DFT results

PBEsol+DMFT gives a slab cut parallel to the (110) plane of BiMnO4 (~8 Å thick, indexed on the ordered crystal's axes, outermost O replaced by S) a max. long-lived d moment (PM state) of 2.546 Bohr magnetons and a max. instantaneous d moment of 2.859 Bohr magnetons. PBEsol+DMFT gives Y_La in Fe2LaCaO6 in Pmn21 (substitution level 1/4) a max. long-lived d moment (PM state) of 4.190 Bohr magnetons and a max. instantaneous d moment of 4.291 Bohr magnetons. PBEsol+DMFT gives NbLa2MgO6 in R-3 a max. long-lived d moment (PM state) of 0.774 Bohr magnetons and a max. instantaneous d moment of 1.468 Bohr magnetons. PBEsol+DMFT predicts that Al4Co8Nb3Ti in Pm-3m has a max. long-lived d moment (PM state) of 0.509 Bohr magnetons, a max. instantaneous d moment of 1.706 Bohr magnetons and a mass enhancement m*/m of 1.956. PBEsol+DMFT gives CuMoTi2 in Fm-3m a max. long-lived d moment (PM state) of 0.080 Bohr magnetons, a max. instantaneous d moment of 1.705 Bohr magnetons and a mass enhancement m*/m of 1.134. PBEsol+DMFT gives Fe_Si in C40 chromium disilicide in P6222 (substitution level 1/18) a max. long-lived d moment (PM state) of 2.100 Bohr magnetons and a max. instantaneous d moment of 2.436 Bohr magnetons. PBEsol+DMFT predicts that the (101) surface of Mn2FeAl3 in P4/mmm (5.4 Å film) has a max. long-lived d moment (PM state) of 3.608 Bohr magnetons and a max. instantaneous d moment of 3.731 Bohr magnetons. PBEsol+DMFT predicts that AlMn2Cr in P4/mmm has a max. long-lived d moment (PM state) of 0.520 Bohr magnetons and a max. instantaneous d moment of 2.020 Bohr magnetons. PBEsol+DMFT gives H_N in marcasite-type ruthenium dinitride (substitution level 1/16) a max. long-lived d moment (PM state) of 0.151 Bohr magnetons and a max. instantaneous d moment of 1.495 Bohr magnetons. PBEsol+DMFT predicts that BiNiO4 in I41md has a max. long-lived d moment (PM state) of 0.828 Bohr magnetons and a max. instantaneous d moment of 1.383 Bohr magnetons. PBEsol+DMFT predicts that the (010) Al6Fe5Mn surface in Cmmm (6.1-Å-thick slab) has a max. long-lived d moment (PM state) of 2.796 Bohr magnetons and a max. instantaneous d moment of 3.089 Bohr magnetons. PBEsol+DMFT predicts that the (100) Rh2CaGe2 surface in I4/mmm (4.1-Å-thick slab) has a max. long-lived d moment (PM state) of 0.057 Bohr magnetons, a max. instantaneous d moment of 1.123 Bohr magnetons and a mass enhancement m*/m of 1.078.